LiI (P-3m1), +1% uniaxial deformation along [1-100], cell otherwise fixed by r2SCAN+D3(BJ) → E_strain 0.211 meV/atom, axial stress under uniaxial loading (tensile positive) 0.212 GPa
Ba3Ti2S7 (I4/mmm), at 2 GPa by DFT-PBEsol → wavenumber of the lowest-lying optical phonon at the Brillouin zone centre (negative if imaginary) 39.87 1/cm
Sr4ZnCdP2As2 (Pm) by DFT-PBEsol (remark: doubtful: the cell and its end members may not have kept one structure) → Sr2ZnPAs–Sr2CdPAs mixing energy (P21/m endmembers as reference) 17.53 meV/atom
Mg2La2Ag3AuGa2 (C2) by DFT-HSE06 → volume 22.5 Å3/atom
LaAgIn5 (P4/mmm) by TM → formation energy from the elements -0.30 eV atom⁻¹
MnSc2O (R3m) by DFT-PBEsol → net magnetic moment μ 0.62 Bohr magnetons per atom
ScAlSb2S6 (R3m) by MS1 → hole effective mass (harmonic mean over directions) 1.286 m_0
GeSnS3Te (P3m1), -0.5% biaxial strain in the (0001) plane by rVV10 → volume 23.8 Å3/atom
NbNi3 (P63/mmc) by DFT-r2SCAN → mass density 9.282 g cm⁻³, mean distance to the closest neighbouring atom 2.498 angstrom, lattice parameter a 5.092 angstrom, c 4.287 angstrom, ⟨dNN⟩ (Ni site, 12-fold coordination) 2.569 angstrom
FrLiZnTeSe (C2221) by r2SCAN+SOC → formation energy from the elements -1.12 eV atom⁻¹
LiSO3F (C2/m), (001)-plane biaxial strain: +1.5%, cell clamped out of plane by HSE06+D3(BJ) → calculated minimum direct energy gap 8.110 eV, E_strain 1.029 meV/atom, average in-plane stress (tensile positive) 0.846 GPa
PbGeSi4 (Cm) by DFT-PBEsol (remark: doubtful: it relaxed to a cell whose proportions differ from the given one's by over 8%) → highest Γ-point phonon frequency of the simulation cell 491.8 1/cm
Ga6N2P3As (P3m1), (0001)-plane biaxial strain: +3% by PBEsol+D3(BJ) → volume 18.2 Å3/atom
Cs3CuF6 (P-1) by DFT-PBEsol → volume 20.1 Å3/atom
K2Li4BiSb (Pmm2), under uniaxial strain of -2.25% in the [001] direction by MACE-MPA-0 (machine-learned potential) (remark: without LO-TO splitting) → highest Γ-point phonon frequency 376 1/cm
CdMg3TeSSe2 (Amm2) by DFT-PBEsol (remark: without LO-TO splitting) → highest Γ-point phonon frequency 317 1/cm
Hf2SnSe6 (P-3m1) by r2SCAN+D3(BJ) → volume 25.6 Å3/atom
MgZn5S3Se3 (P3m1) by DFT (LDA) (remark: doubtful: it includes the strain energy of another functional's geometry) → formation energy from the elements -0.85 eV atom⁻¹
NbOsSb (F-43m) by DFT-HSE06 → calculated VBM–CBM gap 0.96 eV
ZrNbMoIr (F-43m) by TM → volume 16.9 Å3/atom
ZnAg (R-3m), with the lattice vectors of AuAg by r2SCAN+D3(BJ)-ATM+SOC → calculated VBM–CBM gap 0.00 eV [experiment: unstrained ZnAg (phase not stated): band gap 0 eV (metallic, no gap)]
Mg2HgI6 (C2/m) by DFT-HSE06 → me* 1.01 m_0
CaWO4 (I41/a), under uniaxial strain of -1.5% in the [001] direction by DFT-HSE06 → calculated VBM–CBM gap 5.82 eV
Rb2CaCd2Te4 (C2/m) by DD-PBE0 → calculated minimum direct energy gap 2.426 eV